{"compound": "rhombohedral SrLa2HfO6", "space_group": "R3, no. 146", "method": "MACE-MPA-0 (machine-learned potential)", "min. optical phonon freq. at Γ (imag. as negative) [cm^-1]": 97.22}
{"compound": "cubic Ba2HfPdO6", "space_group": "Fm-3m, no. 225", "method": "r²SCAN", "remark": "doubtful", "reciprocal of the direction-averaged inverse hole effective mass [m0]": 2.753}